Simulation summary

formula; space group; system; experiment; functional; result
NaH3Se2O6 (sodium trihydrogen selenite); P21/c, monoclinic; on the r2SCAN structure; optical gap = 4.95 eV (α, single crystal, 293 K, optical absorption edge); G0W0 from r2SCAN, plus r2SCAN's shift by spin-orbit coupling; computed least direct gap 7.49 eV
C15 HoRh2; -; -; -; revPBE; energy of formation -0.74 eV/atom